DFT results

L10 PdNi in P4/mmm, (110) surface, 9.4 Å film
functional: RPBE
WF: 4.76 eV

WZrS3Se, free-standing 2D crystal
functional: DFT-PBE
remark: doubtful
WF: 5.73 eV